Simulation summary

With detailed balance with unit sticking on RPBE//rev-vdW-DF2, we obtain for SiI2 adspecies on the Si termination of Mo3Si(110) (remark: the same calculation in rev-vdW-DF2 missed its lab check on binding energies; some starts fell apart, so it may be short-lived) a log10 k_des (s⁻¹) at 200 °C of -1.4, a log10 k_des (s⁻¹) at 300 °C of 1.8 and a log10 k_des (s⁻¹) at 400 °C of 4.0.

With detailed balance with unit sticking on r2SCAN+rVV10//rev-vdW-DF2, we obtain for Si2H6 adsorbed on Ni/Si-terminated NiSi(111) (remark: the same calculation in rev-vdW-DF2 missed its lab check on binding energies; some starts fell apart, so it may be short-lived) a log10 k_des (s⁻¹) at 200 °C of 10.6, a log10 k_des (s⁻¹) at 300 °C of 11.6 and a log10 k_des (s⁻¹) at 400 °C of 12.3.

With detailed balance with unit sticking on optB88-vdW//rev-vdW-DF2, we obtain for HI adsorbed on the Mo (111) facet (remark: the same calculation in rev-vdW-DF2 missed its lab check on binding energies) a log10 k_des (s⁻¹) at 200 °C of 7.2, a log10 k_des (s⁻¹) at 300 °C of 8.5 and a log10 k_des (s⁻¹) at 400 °C of 9.4.

With detailed balance with unit sticking on r2SCAN+rVV10//rev-vdW-DF2, we obtain for HCOOH adsorbed on the Ni (111) facet (remark: the same calculation in rev-vdW-DF2 missed its lab check on binding energies) a log10 k_des (s⁻¹) at 200 °C of 7.8, a log10 k_des (s⁻¹) at 300 °C of 9.3 and a log10 k_des (s⁻¹) at 400 °C of 10.2.